First-principles data

[LAK on r²SCAN geometries] amorphous InGaZnO4 (cooled at 270 K/ps), O atom (bonded to 3 In and 1 Zn at 1.95 to 2.24 Å), defect-free, quenched sample 3 (remark: such values missed their lab check; a learned potential made the glass): electric quadrupole coupling constant C_Q of the O-17 nucleus = 1.63 MHz